Computed values

With r²SCAN ΔSCF, we obtain for Pb_Zn in zinc-blende ZnS (F4̄3m, cubic) (charge +2, atom: S with 3 Zn at 2.42 Å and 1 Pb at 2.52 Å, 2.5 Å from the defect) (remark: such values missed their lab check, which had only other elements; less sure, as charge may have moved towards the hole) a core-level S 2p binding-energy shift (relative to the perfect crystal) of 1.17 eV and a final-state (screening) part of the S 2p shift (relative to the perfect crystal) of -0.45 eV.

With r²SCAN ΔSCF, we obtain for the S_N-Si_Al associate in 2H-aluminum nitride (charge 0, atom: S with 3 Al at 2.20 to 2.24 Å and 1 Si at 2.50 Å, part of the defect) (remark: such values missed their lab check, which had only other elements) a core-level S 2p binding-energy shift (relative to S on N's site at charge +1) of -0.94 eV, an initial-state part of the S 2p shift (relative to S on N's site at charge +1) of -0.80 eV and a final-state (screening) part of the S 2p shift (relative to S on N's site at charge +1) of -0.14 eV.

With PBEsol ΔSCF on r²SCAN geometries, we obtain for the Cl_S-Nb_W associate in tungstenite (tungsten disulfide) (P6₃/mmc, hexagonal) (2H polytype, at the measured lattice, charge 0, atom: S with 2 W at 2.40 Å and 1 Nb at 2.44 Å, 2.4 Å from the defect) (remark: such values missed their lab check, which had only other elements) a core-level S 2p binding-energy shift (relative to the perfect crystal) of -0.28 eV.

Calculations on S on C's site next to interstitial F in 4H-SiC (P63mc) (4H polytype, charge +1, on the C site with 4 Si at 1.88 to 1.90 Å, atom: S with 4 Si at 2.10 to 2.25 Å and 1 F at 2.23 Å, part of the defect) with HSE06 ΔSCF on r²SCAN geometries (remark: such values missed their lab check, which had only other elements) yield a core-level S 2p binding-energy shift (relative to S on C's site at charge +2) of -0.62 eV.